At the DFT-r2SCAN level, monoclinic SnLi2GeS4 in Cm (under biaxial strain of -1% in the (100) plane) (remark: doubtful) shows a direction-averaged hole mass mh (harmonic mean) of 0.649 m₀.